First-principles data

Formula & Symmetry & System & Theory & Remark & Result \\
\hline
CoAlF6 & R-3 & Sn substituting for Al, 1 in 4 & DFT-r2SCAN & doubtful: the run may have ended in a false, metastable or unconverged electronic or spin state & DOS near E$_F$ (about ±0.4 eV) 0.224 states/eV per atom; DOS spin polarization near E$_F$ -100 %; net μ$_{spin}$ per cell 15 Bohr magnetons; maximum local spin moment 3.148 Bohr magnetons \\
SrMg5Zn2 & Immm & Ag substituting for Mg (10-fold site), 1 in 15 & DFT-HSE06 & - & DOS near E$_F$ (about ±0.4 eV) 0.418 states/eV per atom \\
FeCu$_4$S$_4$ & I$\bar{4}$2m & point defect Co$_\text{Fe}$, 1 in 4 & DFT-PBEsol & - & DOS near E$_F$ (about ±0.4 eV) 0.502 states/eV per atom; DOS spin polarization near E$_F$ 11.07 %; net μ$_{spin}$ per cell 15.08 Bohr magnetons; maximum local spin moment 2.913 Bohr magnetons \\
YSi2 & P6/mmm & Gd substituting for Y, 1 in 8 & DFT-r2SCAN & - & DOS near E$_F$ (about ±0.4 eV) 0.511 states/eV per atom; DOS spin polarization near E$_F$ -0.07 %; net μ$_{spin}$ per cell 7.014 Bohr magnetons; maximum local spin moment 6.806 Bohr magnetons \\
YNb$_2$Al$_4$ & I4/mmm & - & DFT-HSE06 & doubtful: the average over energy may be far from the value at the Fermi level itself, and can even change the other way & DOS near E$_F$ (about ±0.4 eV) 0.411 states/eV per atom \\
NbMnIrAl & F$\bar{4}$3m & - & M11-L & doubtful: the average over energy may be far from the value at the Fermi level itself, and can even change the other way & DOS near E$_F$ (about ±0.4 eV) 0.107 states/eV per atom \\
NiAs-type aluminum arsenide & - & - & DFT-r2SCAN & - & DOS near E$_F$ (about ±0.4 eV) 0.180 states/eV per atom \\
L12 PdCu$_3$ & Pm$\bar{3}$m & point defect Mg$_\text{Pd}$, 1 in 8 & WC & doubtful & DOS near E$_F$ (about ±0.4 eV) 0.297 states/eV per atom \\
Ti$_2$Nb$_2$C$_3$N & R$\bar{3}$m & point defect Hf$_\text{Ti}$, 1 in 8 & DFT-r2SCAN & - & DOS near E$_F$ (about ±0.4 eV) 0.335 states/eV per atom \\
HfZrTi$_2$Pd$_2$ & I4/mmm & - & DFT-r2SCAN & - & DOS near E$_F$ (about ±0.4 eV) 0.703 states/eV per atom; mixing energy relative to ZrTiPd and HfTiPd in the P4/mmm structure 1.575 meV per atom \\
NbVRh$_2$In & I4mm & - & HISS & doubtful: the average over energy may be far from the value at the Fermi level itself, and can even change the other way & DOS near E$_F$ (about ±0.4 eV) 0.409 states/eV per atom \\
SrCu2Al3 & Cmcm & - & DFT-r2SCAN & - & DOS near E$_F$ (about ±0.4 eV) 0.216 states/eV per atom \\